Simulation summary

hybrid DFT (HSE06) gives N on O's site next to interstitial H in hexagonal La2O3 (P-3m1) (charge +1, spin 1/2, on the O site with 6 La at a mean 2.73 Å, about C1 symmetry, nucleus: La with 6 O at 2.30 to 2.78 Å and 1 N at 2.78 Å, 2.78 Å from the atom with the most spin) (remark: this charge is never the stable one; the isotropic part lacks core polarization) an A<sub>iso</sub>(¹³⁹La) of 14.5 MHz and a b(¹³⁹La) (A∥ = a<sub>iso</sub> + 2b) of 19.7 MHz.